Task: estimate the r2SCAN+rVV10 result for one Li atom on unsupported monolayer h-BN with a hole formed by removing one N and its three neighbours, its 6 rim atoms each bonded to one H (at the first-order saddle point of the penetration path).
Answer: nearest-neighbour Li–H distance 1.95 Å